Calculated properties

Formula & Symmetry & System & Functional & Result \\
\hline
Ir$_2$RhY$_4$ & R$\bar{3}$m & 193Ir Mössbauer resonance & DFT (r2SCAN) & quadrupole splitting (Ir) -0.14 mm/s; field gradient Vzz (Ir) -0.90 ×10²¹ V/m²; field gradient's asymmetry (Ir) 0.00 \\
AsCu$_3$O$_6$ & C2/c & - & DFT (r2SCAN) & largest spin moment within a sphere 0.89 μB; best other order less best altermagnet -20 meV per magnetic atom \\
CoGaY & Pnma & - & r2SCAN + SOC & magnetic anisotropy constant 0.12 MJ/m³; magnetic anisotropy energy 0.043 meV per magnetic atom \\
BCaIrO$_5$ & P$\bar{1}$ & - & DFT (r2SCAN) & states at Fermi level with spin-orbit coupling 0.18 per eV per atom \\
indium nitride & - & 600 K & DFT (r2SCAN) & frequency below which heat is carried (50%) 95 cm-1; frequency below which heat is carried (90%) 166 cm-1 \\
CoPd$_4$Pt & C2/m & - & r2SCAN + SOC & magnetic anisotropy constant 0.0010 MJ/m³; magnetic anisotropy energy 0.0005 meV per magnetic atom \\
Ca$_2$CrO$_6$Ti & P2$_1$/c & - & r2SCAN + SOC & orbital moments (spins along [0.80 0 1], Cr) -0.038 μB; orbital moments (spins along [1 0 0.09], Cr) -0.028 μB \\
AgF$_6$Mn & P$\bar{1}$ & - & r2SCAN+U & rms displacement along one axis at 0 K (Ag) 0.041 Å; rms displacement along one axis at 0 K (Mn) 0.041 Å; rms displacement along one axis at 0 K (F) 0.067 Å \\